First-principles data

Q: What does DFT-r2SCAN give for HfTaB2(0 1 5) surface (Amm2, no. 38)?
A: The surface energy is 3.1 J/m².

Task: estimate the DFT-r2SCAN result for MgFeCr4O8(1 0 0) surface (F-43m, no. 216).
Answer: surface energy 1.5 J/m²

Q: What does DFT-r2SCAN give for the (010) surface of CaCu2O2 (Pnma) (remark: may be polar)?
A: The surface energy is 1.0 J/m².

Task: estimate the r²SCAN+rVV10 result for orthorhombic BeSiN2(1 0 0) surface.
Answer: surface energy 2.9 J/m²

Q: What does DFT-r2SCAN give for NaSrZrSbO6(2 1 1) surface (F-43m, no. 216)?
A: The surface energy is 1.6 J/m².

Q: What does DFT-r2SCAN give for ordered Hf0.75Ti0.25O2(-1 1 1) surface (P-1, no. 2)?
A: The surface energy is 1.4 J/m².

Q: What does r²SCAN+rVV10 give for NbBe2(11-23) surface (P63/mmc, no. 194)?
A: The surface energy is 2.9 J/m².

Q: What does DFT-r2SCAN give for Sr2LaCu4O8(0 2 1) surface (Cmmm, no. 65)?
A: The surface energy is 0.8 J/m².

Q: What does DFT-r2SCAN give for NaHgIn(10-11) surface (P-6m2, no. 187)?
A: The surface energy is 0.4 J/m².

Task: estimate the r²SCAN+U result for NiSnO3(10-14) surface (R-3, no. 148).
Answer: surface energy 1.3 J/m²

Q: What does r²SCAN+U give for Cr2TeO6(2 1 1) surface (P42/mnm, no. 136)?
A: The surface energy is 1.5 J/m².

Q: What does DFT-r2SCAN give for hcp Ni(20-21) surface?
A: The surface energy is 2.2 J/m².
As measured, Ni (Fm-3m) has a mean surface energy of 2.28 J/m².

Q: What does DFT-r2SCAN give for spinel Y2MgTe4(1 0 0) surface (remark: may be polar)?
A: The surface energy is 0.5 J/m².

Q: What does DFT-r2SCAN give for the (310) surface of MgCd2Se2S (Cmc21)?
A: The surface energy is 0.4 J/m².

Task: estimate the r²SCAN+rVV10 result for HgGa4Sb4Te(5 1 0) surface (Cm, no. 8).
Answer: surface energy 0.6 J/m²

Task: estimate the DFT-r2SCAN result for SrAg2GeS4(1 0 0) surface (I-42m, no. 121).
Answer: surface energy 0.3 J/m²

Task: estimate the DFT-r2SCAN result for the (120) surface of Mg2CdZnS4 (Pmn21).
Answer: surface energy 0.5 J/m²

Q: What does DFT-r2SCAN give for Sr3CdO4(0001) surface (R-3c, no. 167) (remark: perhaps lowered by a distortion)?
A: The surface energy is 0.7 J/m².

Q: What does DFT-r2SCAN give for TaCo2B2(1 1 4) surface (I4/mmm, no. 139) (NM calculation)?
A: The surface energy is 3.3 J/m².

Q: What does DFT-r2SCAN give for Sc2WC2(1 3 1) surface (C2/c, no. 15)?
A: The surface energy is 1.7 J/m².

Task: estimate the DFT-r2SCAN result for Zn2In2O5(11-20) surface (R3m, no. 160).
Answer: surface energy 0.9 J/m²

Task: estimate the r²SCAN+rVV10 result for CsAuCl4(1 1 -1) surface (C2/c, no. 15).
Answer: surface energy 0.2 J/m²

Task: estimate the DFT-r2SCAN result for CoBe(1 0 0) surface (Pm-3m, no. 221).
Answer: surface energy 2.4 J/m²

Task: estimate the r²SCAN+rVV10 result for Th4AlGe(3 2 1) surface (I422, no. 97).
Answer: surface energy 1.6 J/m²

Task: estimate the r²SCAN+rVV10 result for Pt7Cu5(0 2 1) surface (Pmm2, no. 25).
Answer: surface energy 2.0 J/m²

Task: estimate the r²SCAN+rVV10 result for Tl5Hg2Te5(2 0 1) surface (C2/m, no. 12).
Answer: surface energy 0.3 J/m²

Task: estimate the r²SCAN+rVV10 result for BaPt(11-24) surface (P63/mmc, no. 194).
Answer: surface energy 0.9 J/m²

Q: What does DFT-PBEsol give for Mg3ZnGa3(1 1 3) surface (C2/m, no. 12)?
A: The surface energy is 0.8 J/m².

Q: What does r²SCAN+rVV10 give for Sc2BiSe(10-12) surface (P-6m2, no. 187)?
A: The surface energy is 1.0 J/m².

Q: What does DFT-r2SCAN give for Re3Fe13(1 0 1) surface (Amm2, no. 38)?
A: The surface energy is 2.9 J/m².

Q: What does DFT (LDA) give for Ti2NbBi(2 0 1) surface (P42/mmc, no. 131)?
A: The surface energy is 1.7 J/m².

Task: estimate the DFT-r2SCAN result for Ca3ZnO4(0 1 0) surface (Cm, no. 8).
Answer: surface energy 0.7 J/m²